Computed values

slab of Si0.5Ge0.5(100)-(2×1) with each dimer atom capped by a single H and HF subsequently added at an areal density of 1.6 nm⁻², recoil ejection of H from the surface, outward normal impulse on an outermost hydrogen atom bound to 1 surface germanium atom, recoil energy 3.326 eV, one trajectory in a 1.22 nm² simulation cell at 0 K; r2SCAN molecular dynamics; restoring force on H at 2.26 fs 2.66 eV/Å; restoring force on H at 5.24 fs 2.17 eV/Å; restoring force on H at 9.7 fs 0.70 eV/Å; restoring force on H at 16.01 fs 0.29 eV/Å